r2SCAN+rVV10 run on RbBa₂Bi₅ (No. 36) finished: formation enthalpy = -0.70 eV atom⁻¹
DFT-r2SCAN run on Zr₉S₂ (No. 141) finished: formation enthalpy = -0.69 eV atom⁻¹
DFT-r2SCAN run on SrAl₂O₄ (No. 173) finished: formation enthalpy = -3.32 eV atom⁻¹ [observed: SrAl2O4 (SOL-A): formation enthalpy -559.4 kcal/mol (298 K)]
DFT-HSE06 run on Al₈Ge₇SiO₂₈ (No. 1) finished: formation enthalpy = -2.44 eV atom⁻¹
DFT-r2SCAN run on InGa₇N₈ (No. 8) finished: formation enthalpy = -0.54 eV atom⁻¹
DFT-r2SCAN run on Li₂AgSn₂ (No. 141) finished: formation enthalpy = -0.33 eV atom⁻¹
DFT-r2SCAN run on Sc2NiSi3 (Pmmn) finished: formation enthalpy = -0.80 eV atom⁻¹
DFT-r2SCAN run on ScMnGe₂ (No. 55) finished: formation enthalpy = -0.55 eV atom⁻¹
r2SCAN+rVV10 run on BaCuTe₂ (No. 14) finished: formation enthalpy = -1.02 eV atom⁻¹
DFT-r2SCAN run on Mn₃Fe₂Si₃ (No. 193) finished: formation enthalpy = -0.37 eV atom⁻¹
DFT-r2SCAN run on rock-salt VN (Fm-3m) finished: formation enthalpy = -1.22 eV atom⁻¹ [observed: formation enthalpy -52 kcal/mol (298 K)]
DFT-r2SCAN run on Fe7Co4Ga (C2/m) finished: formation enthalpy = -0.17 eV atom⁻¹